Computed values

KLiTlTaSe4 (space group I222, orthorhombic) / PBEsol / harmonic mean of the directional hole effective masses: 0.949 m₀ / G_Hill: 9.91 GPa / Young's modulus E in the Hill approximation: 25.99 GPa / ν_VRH: 0.311 / polycrystalline P-wave velocity: 2.497 km/s
ordered AlP0.8As0.2 (space group I-4m2, tetragonal) / r²SCAN / harmonic mean of the directional hole effective masses: 0.380 m₀ / G_Hill: 50.74 GPa / Young's modulus E in the Hill approximation: 127.7 GPa / second-order elastic constant C11: 165.8 GPa / second-order elastic constant C12: 33.66 GPa
YIn2GaN4 (space group P-42m, tetragonal) / PBEsol / harmonic mean of the directional hole effective masses: 1.157 m₀ / G_Hill: 45.67 GPa / Young's modulus E in the Hill approximation: 123.4 GPa / second-order elastic constant C11: 182.8 GPa / second-order elastic constant C12: 119.0 GPa
NaZnTeH (space group R-3m, rhombohedral) / r²SCAN / harmonic mean of the directional hole effective masses: 1.042 m₀